Simulation summary

K2La5In2Te6 (R-3m), (0001) surface by r2SCAN+rVV10 => E_surf 0.49 J/m^2
Ac3BiO (Pm-3m) by r2SCAN+rVV10 => E_f -1.47 eV/atom
Zn4GaAlAs2Se4 (C222) by G₀W₀@r2SCAN (with r2SCAN's spin-orbit coupling added) => calculated direct QP gap (G₀W₀+SOC) 2.16 eV, calculated energy of the minimum direct gap above E_g in G₀W₀ with SO coupling 0.00 eV
Li3Ag5Cd8In8S24 (P2) by DFT (r2SCAN) => E_f -0.77 eV/atom
Zr3Ti3W4S20 (P3) by r2SCAN+rVV10 => calculated density 4.81 g/cc, energy relative to the most stable decomposition products 35 meV/atom, cohesive energy per atom 5.59 eV/atom
ThZrO4 (C2/c) by DFT (r2SCAN) => bulk elastic modulus 167 GPa
PdTi4Te8 (P-3m1) by DFT (r2SCAN) => calculated density 6.29 g/cc, energy relative to the most stable decomposition products 76 meV/atom, cohesive energy per atom 3.87 eV/atom, density of states at the Fermi energy 0.69 per eV per atom
SrCaBe(SO4)F4 (I-4m2) by r2SCAN+rVV10 => bulk elastic modulus 80 GPa
Zr5Tl4C4 (P-3m1) by DFT (r2SCAN) => cell volume per atom 18.5 Å3/atom
2H Cu3Al martensite, (0 0 1)-oriented surface by the study of adsorption in HSE06 (starting from r2SCAN's structures) => hybrid-DFT (HSE06) adsorption energy for *H -0.34 eV, HSE06 adsorption energy of CO -0.59 eV, HSE06 adsorption energy difference E_ads(H) − E_ads(CO) 0.25 eV
LiLa3MgO6 (R-3c) by hybrid DFT (HSE06) => calculated minimum direct band gap 5.36 eV
Ta2PtSe6 (Cc) by r2SCAN+rVV10 => calculated bandgap 0.00 eV
chalcocyanite (CuSO4), (1 0 1)-oriented surface by r2SCAN+U+rVV10 => E_surf 0.74 J/m^2
BaAc5Sb2Te4 (P4/mmm) by r2SCAN+rVV10 => magnetization M 0.00 μB per atom
Tl4RhRu3O14 (Pmna) by DFT (r2SCAN) => E_f -1.02 eV/atom
BaSi6ON8 (Imm2) by DFT (r2SCAN) => bulk elastic modulus 180 GPa
Ge20Si3 (Pm-3n) by hybrid DFT (HSE06) => calculated minimum direct band gap 2.01 eV, calculated E_g^SOC 1.78 eV
gamma-BiB3O6 (P21/c) by r2SCAN+rVV10 => calculated density 5.96 g/cc, energy relative to the most stable decomposition products 127 meV/atom, cohesive energy per atom 6.10 eV/atom; vs observed: BiB3O6 (C2): density 5.01 g/cm³
Ca2Ag17 (R-3m) by DFT (r2SCAN) => E_f -0.09 eV/atom
Ca3Sc2Sn3 (P63/mcm), (0001)-oriented surface by DFT (r2SCAN) => E_surf 0.78 J/m^2
PmAlO3 (R-3c) by hybrid DFT (HSE06) (remark: 4f levels left out) => calculated bandgap 6.01 eV
Na2Sn3B3N3Se4 (P321) by r2SCAN+rVV10 => cell volume per atom 19.8 Å3/atom
Ca6Y2O9 (P-3m1) by DFT (r2SCAN) => modulus of rigidity (G) 70 GPa, Young's modulus of elasticity 177 GPa
Sc2Co3Si4 (Cmce) by DFT (r2SCAN) => calculated density 5.31 g/cc, energy relative to the most stable decomposition products 44 meV/atom, cohesive energy per atom 5.22 eV/atom, density of states at the Fermi energy 0.47 per eV per atom